1. TiVRh2 [P4/mmm]: LDA (VWN) (remark: doubtful: it includes the strain energy of another functional's geometry) energy of mixing from TiRh and VRh in the P4/mmm structure 45.65 meV/atom